{"compound": "Mn5SiB2", "space_group": "I4/mcm", "system": "neutral missing B atom, B-rich", "method": "DFT-r2SCAN", "defect formation energy [eV]": 2.04}
{"compound": "ordered GaSb0.25As0.75", "space_group": "P-43m", "system": "(210) face, outermost layer a half layer of Ga, subsurface SbAs, from the bulk band edges", "method": "DFT-HSE06", "conduction band minimum below the vacuum level [eV]": 3.99}
{"compound": "Ba3P2Se8", "space_group": "P21/c", "system": "Y at the Ba position, Wyckoff position 4e at (0.08, 0.01, 0.15)", "method": "r2SCAN+rVV10 with HSE06 band edges", "remark": "further charges may be stable", "(1+/1-) defect level above the top of the valence band [eV]": 1.72, "(1+/1-) defect level below the bottom of the conduction band [eV]": 0.32}
{"compound": "Al2Ga2As2O9", "space_group": "Pbam", "system": "Mg at the Al position, at the defect's most favorable μ limit", "method": "r2SCAN with HSE06 band edges", "remark": "further charges may be stable", "formation energy at the VBM for charge state 0 [eV]": 1.79, "formation energy at the VBM for charge state -1 [eV]": 2.97}
{"compound": "TlAlGeS3", "space_group": "P21/m", "system": "S on Al's site, in the growth that favours it most", "method": "r2SCAN with HSE06 band edges", "ΔHf (EF = E_VBM + Eg/2) [eV]": 2.67}
{"compound": "B2 PtSc", "space_group": "Pm-3m", "system": "(111) face, outermost layer a half layer of Sc, subsurface Pt", "method": "DFT-r2SCAN", "Δz of surface Sc (positive away from the slab center) [Å]": -0.18}
{"compound": "K4BeP2", "space_group": "R-3m", "system": "interstitial P, in the growth that favours it most", "method": "r2SCAN+rVV10 with HSE06 band edges", "remark": "further charges may be stable", "formation energy at the VBM for charge state 0 [eV]": 0.79, "formation energy at the VBM for charge state -1 [eV]": 2.75}
{"compound": "Na2HgO2", "space_group": "I4/mmm", "system": "O vacancy", "method": "r2SCAN with HSE06 band edges", "remark": "further charges may be stable", "PL band width W(300 K) for electron capture by the +1 state [eV]": 0.42}
{"compound": "AgMg2Sr", "space_group": "Cmcm", "system": "(010) face, outermost layer Sr, subsurface 2 Mg", "method": "DFT-r2SCAN", "work function [eV]": 2.54}
{"compound": "SnAuCe", "space_group": "P63mc", "system": "neutral missing Au atom, Au-rich", "method": "DFT-r2SCAN", "defect formation energy [eV]": 1.51}
{"compound": "ordered InTe0.75Se0.25", "space_group": "P2/c", "system": "(010) face, outermost layer In2Te2, subsurface In2TeSe", "method": "r2SCAN+rVV10", "γ_surf [J/m^2]": 0.41}
{"compound": "CsUO5SeCl", "space_group": "P21/c", "system": "(001) face, outermost layer O, subsurface Cs", "method": "DFT-r2SCAN", "Δz of surface O (positive away from the slab center) [Å]": 0.01}